Within r2SCAN + T-matrix and Boltzmann transport, the point defect Pd_{Si} in β-carborundum (net charge +2 per defect, number density 1 x 10^20/cm^3, scattering by free charge carriers excluded) (remark: this method missed its lab check on dopants that give free carriers; the defect's scattering is probably a little low; may not be converged in the phonon mesh) is found to have a reduction of the lattice thermal conductivity at 300 K of 59 % and an added thermal resistivity at 300 K of 2.9 m K/kW.